Computed values

1. MgHfO3 (I4/mcm): hybrid DFT (HSE06) formation energy -2.9 eV atom⁻¹
2. Y3GaTe2 (Immm): DFT (r2SCAN) formation energy -1.3 eV atom⁻¹
3. EuBe2N2 (I4/mcm): r2SCAN+rVV10 formation energy -1.3 eV atom⁻¹
4. Ta4W (I4/m): DFT (r2SCAN) formation energy -0.1 eV atom⁻¹
5. Zr18N (P-3m1), spin polarization neglected: DFT (r2SCAN) formation energy -0.2 eV atom⁻¹
6. Fe15O16 (P1): r2SCAN+U formation energy -1.4 eV atom⁻¹
7. Co8O2(TeO6)(AsO4)2 (Cmce): r2SCAN+U formation energy -1.4 eV atom⁻¹
8. KLiF2 (C2/c): r2SCAN+rVV10 formation energy -3.0 eV atom⁻¹
9. LaNi2Si (R-3m): DFT (r2SCAN) formation energy -0.7 eV atom⁻¹
10. Hf3Cu4Si2 (P-62m): DFT-PBEsol formation energy -0.5 eV atom⁻¹
11. ScHf2N3 (P-3m1): DFT (r2SCAN) formation energy -2.1 eV atom⁻¹
12. Zr3CoSi3 (C2/m): DFT (r2SCAN) formation energy -0.9 eV atom⁻¹
13. Nd2PdO4 (Cmce): DFT (r2SCAN) formation energy -2.8 eV atom⁻¹
14. V3GaN (Cmcm): DFT-PBEsol formation energy -0.8 eV atom⁻¹
15. epsilon-Ag2V4O11 (C2/m): r2SCAN+rVV10 formation energy -2.1 eV atom⁻¹
16. Sc30Ti6N36H (P1), spin polarization neglected: DFT (r2SCAN) formation energy -2.1 eV atom⁻¹